DFT results

Q: What does r2SCAN meta-GGA give for a neutral native silicon interstitial in FeB-type hafnium monosilicide (#62) (supercell size: 32 atoms)?
A: The max. displacement of host atoms is 0.316 Å.

Q: What does optPBE-vdW give for the Pb8Te(001) surface (#139) (10.0 Å thick film)?
A: The electronic density of states near the Fermi level (within about 0.2 eV) is 0.520 states/eV per atom.

Task: estimate the DFT (PBEsol) result for the (001) surface of AuSbS2 (P-1) (11.9 Å film).
Answer: electron affinity 4.7 eV

Q: What does DFT (PBEsol) give for a neutral Si-on-Sc antisite in ScMnRuSi2 (I-4m2) (25-atom cell, from the pure elements)?
A: The formation enthalpy is 4.0 eV.